When the complex formed by a substitutional tin impurity at the silicon site and interstitial potassium in α-quartz SiO2 (space group P3_221) (charge +1, atom: K with 8 O at 2.43 to 2.97 Å and 4 Si at 2.96 to 3.10 Å, part of the defect) is calculated with HSE06 ΔSCF on r2SCAN geometries (remark: such values missed their lab check, which had only other elements), the K 2p XPS chemical shift vs. interstitial K (q = +1) is -0.14 eV.